When Hf9Ti3Os8Pd8 [C2/m] is calculated with r²SCAN, the bulk modulus is 208 GPa.